Compound, Theory, Remark, Forward barrier from the local minimum just before the transition state [eV], Reverse barrier from the local minimum just after the transition state [eV]
the reaction SiClCH3* → SiCH3* + Cl* on Mo5Si3(110), non-spin-polarized r2SCAN+rVV10//rev-vdW-DF2 in VASP, the same calculation in rev-vdW-DF2 missed its lab check; these minima needn't be the lowest, 0.813, 1.229
reaction H2O* + O* → 2 OH* on NiSi(010), non-spin-polarized r2SCAN+rVV10//rev-vdW-DF2 in VASP, the same calculation in rev-vdW-DF2 missed its lab check; these minima needn't be the lowest, 0.119, 0.981